DFT results

With transition-state theory with Eckart tunneling on ωB97M-V//ωB97X-D3(BJ), we obtain for the gas-phase ligand exchange Ti(N(CH3)2)2Cl2 + SiH2Cl2 → Ti(N(CH3)2)Cl3 + SiH2ClN(CH3)2 (remark: not checked against measurements; a lower saddle may exist) a log10 P_rxn (per collision, T = 100 °C, high-pressure limit) of -10.2, a log10 P_rxn (per collision, T = 200 °C, high-pressure limit) of -9.7, a log10 P_rxn (per collision, T = 300 °C, high-pressure limit) of -9.3 and a log10 P_rxn (per collision, T = 400 °C, high-pressure limit) of -9.0.
Calculations on an H atom (neighbours Ga at 1.54 Å (which has 5 O), Ga at 2.13 Å (3 O); nearest O at 2.32 and 2.52 Å) at an O vacancy holding one H (charge -1; as H on metal; the missing O was bonded to 3 Ga; nearest metals Ga at 1.7 Å, Ga at 1.7 Å, Ga at 2.0 Å, Ga at 3.3 Å and Ga at 3.3 Å) in amorphous Ga2O3 with HSE06 on r²SCAN geometries (remark: such values missed their lab check, which had only other elements; a learned potential made the glass; metals trap two of the electrons) yield a nuclear quadrupole coupling constant C_Q of ²H of 0.089 MHz and a quadrupolar asymmetry of 0.01.
With r2SCAN meta-GGA, we obtain for Mn substituting for Al at the Σ3 (112)[1-10] symmetric tilt grain boundary in CsCl-type IrAl (substituting on the most compressed Al site, one solute atom per 0.88 nm²) (remark: not checked against measurements) a bulk-to-segregation-site energy difference for the solute, substitutional in bulk IrAl as reference (negative = exothermic segregation) of 0.18 eV.
With HISS, we obtain for hydrogen interstitial (H_i) in amorphous In-Ge oxide with In:Ge = 5:1 (N = 155 atoms, sample 6) (remark: a learned potential made the glass; not checked against measurements) an Ec − E(+1/-1) between the ground-state sites of the two charge states (q = -1: hydride only) of -0.88 eV and a (+1/-1) charge transition level below the conduction band minimum, between the most stable site of each charge state of -0.85 eV.
With HSE06 on r²SCAN geometries, we obtain for interstitial Li at the P core of the perfect 60° dislocation in GaP (F-43m) (Burgers vector 1/2⟨110⟩, line along ⟨110⟩, glide plane (111), core structure: glide set, with a 5/7 ring and a single period, one defect per 15.4 Å of line) (remark: the same calculation in r2SCAN missed its lab check in Si; includes the potential of a charged line, which depends on the cell) a defect–dislocation binding energy for q = +1, positive for attraction of 0.79 eV.
Calculations on F_{i} in α-calcium fluoride (total spin moment of 0 μB in the +1 charge state and 1 μB in the 0 charge state) with r2SCAN meta-GGA (remark: the spin is unsure; may be a broken-symmetry spin state; one vibration describes it poorly; the carrier changes its orbital on the way; one charge would lose its carrier to a band; such barriers missed their lab check, and real ones can be far lower) yield a classical hole capture barrier at charge 0 from the configuration coordinate diagram of 0.29 eV.
With ωB97M-V//r²SCAN+rVV10, we obtain for the reaction Si2Cl6 → SiCl3* + SiCl3* (dissociative adsorption; SiCl3 = trichlorosilyl) on clean α-Al2O3(0001) surface (A = 1.37 nm² per surface cell) (remark: not checked against measurements) an E_ads before reaction (negative = bound) of -1.07 eV and a reaction energy ΔE, separated reactants → product of -2.49 eV.
Calculations on solid Fe(C9H14P)(C5H5) (C9H14P has SMILES CC(C)(C)[PH+]=C1C=CC=C1) (molecular crystal, space group P212121, 4 formula units per primitive cell) with PBE0-D4//rev-vdW-DF2 (remark: the same calculation in rev-vdW-DF2 missed its lab check on differences between like compounds) yield a sublimation energy excluding zero-point and thermal contributions of 95.5 kJ/mol, a ΔH_sub(298 K) of 90.5 kJ/mol and a DFT-D4 dispersion term in the electronic sublimation energy of 104.2 kJ/mol.
Calculations on an O vacancy decorated with 2 F atoms in the interfacial region of orthorhombic HfO2(100) on amorphous SiO2 (within orthorhombic-phase HfO2 at a distance of 0.7 Å from interface 1) with HISS (remark: one site in one model; one charge is only metastable; includes a wider rearrangement of the stack; the same calculation in HSE06 missed its lab check) yield an ε(0/-1) above the valence band of orthorhombic-phase HfO2 of 7.33 eV.
With r²SCAN+rVV10, we obtain for F2 on bare tetragonal rutile SnO2(110) (coverage 0.78 per nm², reacted: split into 2 × F (on Sn), 1 F-F bond opened) a d_min(F_ads-Sn_surf) of 1.92 Å.
Calculations on dissolved In in PtAl2 (Fm-3m) (rich limits set by the pure elements or spontaneous vacancies, ignoring other compounds) with PBEsol on r²SCAN geometries (remark: the same calculation in r2SCAN missed its lab check) yield an equilibrium activation energy for diffusion by the Al vacancy mechanism, relative to its most stable site (Pt-rich limit) of 1.96 eV and an equilibrium activation energy Q for diffusion via Al vacancies in the Al-rich limit, measured from its lowest-energy site of 3.70 eV.
Calculations on Al(CH3CH(CH2)CH3)2Cp adsorbed on Al/Cu-terminated θ-CuAl2(101) with optB88-vdW//rev-vdW-DF2 (remark: the same calculation in rev-vdW-DF2 missed its lab check on binding energies) yield a Gibbs adsorption energy within the harmonic approximation at 200 °C and 10 Pa of -0.10 eV, a Gibbs adsorption energy within the harmonic approximation at 300 °C and 10 Pa of 0.20 eV and a Gibbs adsorption energy within the harmonic approximation at 400 °C and 10 Pa of 0.50 eV.
With r²SCAN+rVV10//rev-vdW-DF2, we obtain for AlHI2* → AlHI* + I*, Al/Cu-terminated η2-CuAl(001), axes b < c < a (remark: the same calculation in rev-vdW-DF2 missed its lab check) an activation energy from the adsorbed reactant of 0.23 eV and an energy of the activated complex relative to the reactant in the gas phase of -2.22 eV.
With HSE06 hybrid DFT, we obtain for Y_{Zr}-Ti_{Zr} in monoclinic zirconia (No. 14) (charge 0, spin 1/2, about C1 symmetry, nucleus: Ti with 6 O at 1.85 to 2.14 Å, part of the defect, 2.85 Å from the atom with the most spin) (remark: a lower, rearranged state exists) a site spin magnetisation (Voronoi-cell integration) of -0.019 electrons, an integrated s spin density inside the atomic PAW sphere of -0.001 electrons, a p-projected spin magnetization within the atom's PAW sphere of -0.001 electrons and a d-orbital spin population in the atom's PAW sphere of -0.018 electrons.
With r2SCAN meta-GGA, we obtain for an O vacancy near the interface of HfO2 on Ge(001) (0.2 Å into the amorphous HfO2 from interface 2, the lower (001) face of Ge against HfO2, at a site bonded to 2 Ge + 1 Hf) (remark: one site in one model; includes a wider rearrangement of the stack; the same calculation in HSE06 missed its lab check) a Hubbard U of the defect level, U_eff, with q = -1 as the middle charge state of -0.58 eV.
With r²SCAN on HSE06 geometries, we obtain for Zr_{Si}-Ga_{Si} in quartz (silica) (No. 154) (charge 0, spin 1/2, about C1 symmetry, nucleus: Si with 4 O at 1.60 to 1.62 Å, 3.46 Å from the atom with the most spin) (remark: HSE06, which gave the structure, may spread the hole too far) a site spin magnetisation (Voronoi-cell integration) of -0.001 electrons.